DFT results

At the PBE+rVV10L level, Na3AgF4 (Pm-3m, #221) (remark: doubtful: it includes the strain energy of another functional's geometry) shows an energy of mixing from AgF and NaF in the Fm-3m structure of 22.70 meV/atom.